First-principles data

TON-SiO2 (0 –CF2– linkers) was studied in PBE-D3, where its bulk modulus under hydrostatic strain equals 22.3 GPa, its ε_s equals 3.62 and its H2O binding energy equals 32.9 kJ mol⁻¹.

Within PBE-D4, TON-type SiGeO4 with 12 CF2 bridges is found to have a bulk modulus under hydrostatic strain of 31.3 GPa, an ε_s of 4.41 and a theoretical density of 2.75 g/cm³.

Within PBE-D4, Be zeolitic imidazolate framework (position 2: Cl, positions 4 and 5: F) is found to have a bulk modulus under hydrostatic strain of 16.1 GPa, a refractive index n of 1.419 and an ε_s of 2.26.

the LaY[Co(CN)6]2 crystal subjected to a strain of −0.5% was studied in PBE-D3, where its bulk modulus under hydrostatic strain equals 18.5 GPa, its H2 binding energy equals 12.5 kJ mol⁻¹ and its largest pore cavity diameter d_LCD equals 3.95 Å.